Computed values

Sn₄CuPd₂Co (P3m1), lattice fixed to that of CoAu₂CuSn₄
functional: r²SCAN
mean distance to the closest neighbouring atom: 2.658 Å
average distance from the Pd site to its 8 nearest neighbors: 2.787 Å